* Zr4Fe6CoAl (space group P-3m1): r2SCAN shear modulus G 78 GPa, Young's modulus 195 GPa